Computed values

With GFN1-xTB (tight binding), we obtain for ordered Si₀.₅Ge₀.₅ (No. 8) (+0.8% biaxial strain in the (010) plane) a min. optical phonon freq. at Γ (imag. as negative) of 77.99 cm^-1.
With Stillinger-Weber (force field), we obtain for Cd4SSe2Te (P3m1) a min. optical phonon freq. at Γ (imag. as negative) of 44.76 cm^-1.
With SevenNet-l3i5+D3(BJ) (machine-learned potential), we obtain for AlO₆Y₃ (No. 146) a min. optical phonon freq. at Γ (imag. as negative) of 154.9 cm^-1.
Calculations on CLYC (Cl₆Cs₂LiY) (-2.4% uniaxial strain along [001], other dimensions held) with PBE yield a min. optical phonon freq. at Γ (imag. as negative) of 39.74 cm^-1, an average electronic part of the relative permittivity of 2.923, an isotropically averaged refractive index n(λ → ∞) of 1.710 and a refractive index difference ne − no of 0.000. When unstrained Cl6Cs2LiY (Fm-3m) is measured, the refractive index is 1.81 (at 305 nm).
Calculations on Al₂BaO₆Zr (No. 155) (at 6 GPa) with rigid-ion Morse (force field) yield a min. optical phonon freq. at Γ (imag. as negative) of -236.6 cm^-1.
Calculations on trigonal Se (No. 154) (-0.75% uniaxial strain along [11-20]) with r2SCAN+rVV10 (remark: doubtful: it relaxed to a cell whose proportions differ from the given one's by over 8%) yield a min. optical phonon freq. at Γ (imag. as negative) of 109.4 cm^-1.
With MACE-MPA-0 (machine-learned potential), we obtain for HfSiC2 (P63mc) (remark: doubtful: it relaxed to a cell whose proportions differ from the given one's by over 8%) a min. optical phonon freq. at Γ (imag. as negative) of 57.82 cm^-1.
Calculations on fluorite-type CoSi₂ (No. 225) (+1.5% shear strain between [001] and [110]) with LDA yield a min. optical phonon freq. at Γ (imag. as negative) of 338.6 cm^-1.
With SevenNet-0 (machine-learned potential), we obtain for SnZr₃ (No. 225) (+3% uniaxial strain along [111]) a min. optical phonon freq. at Γ (imag. as negative) of 99.99 cm^-1.
Calculations on MoAlN2 (P4/mmm) (on the lattice of MoVN2) with PET-OMAD-S (machine-learned potential) yield a min. optical phonon freq. at Γ (imag. as negative) of 219.3 cm^-1.
Calculations on Al₄Sr (No. 139) with PBEsol yield a min. optical phonon freq. at Γ (imag. as negative) of 65.22 cm^-1.
With PET-OMat-S (machine-learned potential), we obtain for Cu3Al (P4/mmm) (-3% uniaxial strain along [001]) a min. optical phonon freq. at Γ (imag. as negative) of 143.9 cm^-1.
Calculations on ClLaTe (No. 129) (-2.4% uniaxial strain along [110]) with r²SCAN yield a min. optical phonon freq. at Γ (imag. as negative) of 55.76 cm^-1.
Calculations on ordered Sn₀.₂₅Ge₀.₃₇₅Si₀.₃₇₅ (No. 8) with PET-MAD-S 1.6 (machine-learned potential) yield a min. optical phonon freq. at Γ (imag. as negative) of 58.78 cm^-1.
With SevenNet-0+D3(BJ) (machine-learned potential), we obtain for AsAuBiI (No. 160) (on the lattice of AuBiAsBr) a min. optical phonon freq. at Γ (imag. as negative) of -29.09 cm^-1.
Calculations on ordered Ge₁.₅Si₁.₅N₄ (No. 146) with PET-OMAD-S (machine-learned potential) yield a min. optical phonon freq. at Γ (imag. as negative) of 166.6 cm^-1.